DFT results

With r2SCAN, we obtain for Ca2CoTaO6 in P2_1/m a mean atomic volume of 11.6 Å³ per atom.

With r2SCAN, quasi-harmonic to first order, we obtain for Zr2Mo2C3 in C2/m a r2SCAN-calculated average linear thermal expansivity at T = 300 K of 5.3 ×10⁻⁶ K⁻¹, a r2SCAN average linear TEC in the range 300–1000 K of 6.36 ×10⁻⁶ K⁻¹, a r2SCAN-calculated mean Grüneisen constant at 300 K of 1.35 and a r2SCAN thermal pressure coefficient at 300 K of 3.26 MPa/K.

With r2SCAN, we obtain for PbGeO4 in I-4 a magnetization M of 0.00 μ_B/atom.

With revTPSS, we obtain for FeCo3Al2 in P-3m1 a crystallographic density Dx of 7.10 g/cc and a D(EF) of 0.25 per eV per atom.

Calculations on Ta3NbW in C2/m with r2SCAN yield a shear modulus of 63 GPa and an elastic modulus (E) of 173 GPa.

Calculations on TlAs in F-43m with r2SCAN yield a crystallographic density Dx of 7.54 g/cc, an E_hull (compound itself excluded from the hull) of 90 meV per atom, a cohesive energy of the solid of 2.42 eV/atom and a D(EF) of 0.02 per eV per atom.

With PBEsol, we obtain for zircon-type ScPO4 (temperature: 300, grain: 20) a κL in the highest-conductivity direction (BTE, PBEsol, 300 K) of 21.15 W/mK, an orientation-averaged κph at 300 K with all elements monoisotopic, from PBEsol Boltzmann transport of 15.77 W/mK, a PBEsol-BTE ratio of four-phonon to total scattering for heat-transporting modes at T = 300 K of 7.4 %, a mean free path at which the normalised cumulative κph reaches 0.5 at 300 K in PBEsol BTE calculations of 27.9 nm, a κL along a at 300 K (PBEsol, phonon BTE) of 13.04 W/mK and a BTE-calculated LTC parallel to the b axis at 300 K using the PBEsol functional of 13.04 W/mK.

With r2SCAN+U, we obtain for MnNbCl6 in P-31c a mean atomic volume of 27.1 Å³ per atom.

With optB86b-vdW, we obtain for Sn4SbTe3 in R-3m a crystallographic density Dx of 6.54 g/cc, an E_hull (compound itself excluded from the hull) of 23 meV per atom and a D(EF) of 0.52 per eV per atom.

Calculations on orthorhombic perovskite SrZrO3 in Pnma with r2SCAN yield a lattice thermal conductivity along the a axis at 600 K from the Boltzmann transport equation with r2SCAN of 2.17 W/mK, a κph(600 K) parallel to b from the Peierls–Boltzmann equation at the r²SCAN level of 2.23 W/mK, a c-axis lattice thermal conductivity at 600 K from the Boltzmann transport equation with r2SCAN of 2.19 W/mK, a cutoff MFP giving half of the total lattice thermal conductivity at 600 K by the BTE with the r2SCAN meta-GGA of 7.8 nm, an average lattice thermal conductivity κL at 600 K without isotope scattering (Boltzmann transport equation, r2SCAN) of 2.21 W/mK and a r2SCAN BTE 4ph share of heat-carrying phonon scattering at T = 600 K of 19.0 %.

With r2SCAN, we obtain for Ca9Mg4Ni in P63/mmc a shear modulus of 12 GPa and an elastic modulus (E) of 31 GPa.

Calculations on Zn3Al2Se6 in R3 with phonons at Γ and the response to a field (r2SCAN) yield a static dielectric constant εs (AMSET input) of 8.8 and an effective polar-mode energy Epo of 30 meV.

Calculations on ordered Mg0.5Zn0.5Te in P-4m2 with AMSET without the carriers' screening of phonons (r2SCAN's bands fitted to HSE06's, with spin-orbit coupling) yield a μn at 600 K from AMSET of 119 cm2/V·s, an AMSET power factor at 600 K and optimal electron doping of 5.0 μW/(cm K²), an n-type Seebeck coefficient S (10¹⁹ cm⁻³, 600 K, AMSET) of -176 μV K⁻¹, a maximum figure of merit zT under electron doping at 600 K using an assumed lattice thermal conductivity of 0.22, an AMSET-calculated n-type mobility at 600 K along the axis with the second-highest mobility of 125 cm2/V·s and an inverse electron lifetime due to polar phonons in the impurity-free crystal at 600 K of 80.5 per ps.

Calculations on LaAgF4 in P4/mmm with r2SCAN yield a mean atomic volume of 15.9 Å³ per atom.

Calculations on RbIn3O5 in Pnma (temperature: 300, mass of: Rb, mass: 7.0) with Boltzmann equation in the hybrid HSE06, with Rb's mass set to 7 yield an average fractional linewidth Γ/ω at T = 300 K from the HSE06 phonon BTE with a fictitious mass for one atomic species of 3.72 %, a coherence fraction κC/κL at 300 K (HSE06 phonon BTE, one element's mass changed) of 19.89 %, a Γ_4ph/Γ_total of heat-carrying modes (300 K, BTE, HSE06, modified mass for one element) of 16.0 % and a Λ50% of κL accumulation (300 K, BTE, HSE06, one element's mass changed) of 5.5 nm.

Calculations on ScGe2 in Cmmm with r2SCAN yield a ΔEf of -0.45 eV/atom.